First-principles data

| crystal | space group | functional | result |
|---|---|---|---|
| CsAc2F7 | Cmmm | r²SCAN | volume 23.3 Å^3/atom |
| SrPbS2 | P4/mmm | r2SCAN+rVV10 | me* 0.20 m_e |